{"formula": "tetragonal SnNiCdSe4", "sg": "I-4", "case": "on the lattice of CdZnSnSe4", "xc": "r²SCAN", "remark": "doubtful: the run may have ended in a false, metastable or unconverged electronic or spin state; without LO-TO splitting", "top optical phonon [cm⁻¹]": 228}
{"formula": "tetragonal YCuTe2", "sg": "I-42d", "xc": "PBEsol", "remark": "without LO-TO splitting", "top optical phonon [cm⁻¹]": 181}